Calculated properties

HSE06 with spin–orbit coupling predicts that the junction between In0.8125Ga0.1875As0.0625Sb0.9375 and In0.875Al0.125As0.4375Sb0.5625, coherently strained to (001)-oriented In0.75Ga0.25Sb (remark: a layer has next to no gap) has an electron barrier from the first layer into the second of -0.141 eV, a hole barrier from the first layer into the second of 0.112 eV, a calculated first layer's gap of 0.0452 eV and a calculated second layer's gap of 0.0163 eV. r2SCAN+rVV10 predicts that zinc germanium arsenide (101) [I-42d] covered by tin(100) [I41/amd] has a shortest distance across of 2.64 Å and an interface dipole of -0.870 eV. r2SCAN+rVV10 with HSE06 band edges gives Cu3VS4(110) [P-43m] on copper tantalum sulfide (110) [P-43m], fit 2 a valence offset (film less substrate) of 0.280 eV and a conduction offset (film less substrate) of -0.566 eV. r2SCAN+rVV10 predicts that indium monoselenide (0001) [R3m] covered by PdCu3(111) [Pm-3m] (remark: this method failed a lab check: work of separation) has a work of separation of 0.856 J/m².